First-principles data

crystal, space group, case, theory, remark, electron affinity [eV]
tetragonal InGaN2(101) slab, I-42d, "outermost layer half a plane of N, subsurface In, from the bulk band edges", DFT-r2SCAN, -, 4.81
monoclinic Cu2ZnSiSe2S2(110) slab, C2, "outermost layer half a plane of Se, subsurface Zn, from the bulk band edges", DFT-HSE06, -, 3.74
orthorhombic SrGaH5(100) slab, Pnma, "outermost layer 3 H, subsurface Ga, 2 H, Sr, Sr, 2 H, Ga, H, 2 H and 3 H, from the bulk band edges", DFT-r2SCAN, -, 2.19
Sr2SnSbAs, P21/m, "(001) surface, ending in SrSb over Sn, from the bulk band edges", r²SCAN+rVV10, -, 3.04
orthorhombic BaMgSi(100) slab, Pnma, "outermost layer Ba, subsurface Mg, from the bulk band edges", DFT-r2SCAN, "The ionisation energy lies outside the usual range, so it may be wrong", 1.42
monoclinic Lu2ZnO4(311) slab, C2/m, "outermost layer ZnO (out of ZnO4), subsurface 3 O (out of ZnO4) and 2 Lu, from the bulk band edges", DFT-HSE06, -, 2.35
olivine-type Ca2SnS4(100) slab, -, "outermost layer Ca, subsurface 2 S, from the bulk band edges", r²SCAN+rVV10, -, 4.06
monoclinic Ca3Al2P4(110) slab, C2/c, "outermost layer AlP, subsurface Ca, from the bulk band edges", DFT-r2SCAN, -, 2.56
ErMoB4, Pbam, "(100) surface, ending in B (out of ErMoB) over B, ErMo (out of ErMoB) and B, from the bulk band edges", DFT-HSE06, 4f levels left out, 4.21
monoclinic Ca2ScRuO6(010) slab, P21/c, "outermost layer O, subsurface O and Ca, from the bulk band edges", DFT-HSE06, -, 4.63
CdGeO3 ilmenite, R-3, "(01-12) surface, ending in O over CdO, from the bulk band edges", DFT-HSE06, -, 4.34
lanthanum ferrite perovskite(001) slab, Pnma, "outermost layer 2 O, subsurface O, from the bulk band edges", DFT-HSE06, -, 2.64